First-principles data

| Compound | System | Functional | ⁶⁹Ga quadrupolar coupling constant CQ [MHz] | net spin within the atom's Voronoi cell [electrons] |
|---|---|---|---|---|
| monoclinic Ga2O3 | Fe at the Ga position (Fe_Ga), charge -1, spin 2, on the Ga site with 6 O at a mean 2.00 Å, about Cs symmetry, nucleus: Ga with 6 O at 1.95 to 2.10 Å, 3.11 Å from the atom with the most spin, mean of 2 alike | DD-PBE0 on HSE06 geometries | 13.5 | 0.001 |
| GaN | defect pair of Li at the Ga position and Mn at the Ga position (Li_Ga–Mn_Ga), charge 0, spin 1, about Cs symmetry, nucleus: Ga with 4 N at 1.87 to 2.04 Å, 3.21 Å from the atom with the most spin, mean of 2 alike | PBEsol on HSE06 geometries | -27.4 | 0.009 |